Calculated properties

Crystal	Case	Theory	Remark	Result
polar orthorhombic (Pca21) HfO2 with Sr on 3.12% of the cation sites and compensating vacancies on 1.56% of the O sites	(001) film at 0% biaxial strain, one quasi-random Hf31SrO63 cell, uniform polarization reversal through the tetragonal structure	r2SCAN	not checked against measurements; the tetragonal structure is distorted	switching barrier 74.0 meV per formula unit; energy of the reversed state relative to the start, with the dopants left in place 28.3 meV per formula unit; spontaneous polarization (half the charge switched along c) 47.5 μC/cm²
the gas-phase dissociation SnMe3(SiCl3)⁺ → SnMe3⁺ + SiCl3	-	ωB97M-V//ωB97X-D3(BJ)	not checked against measurements	dissociation energy at 0 K 0.74 eV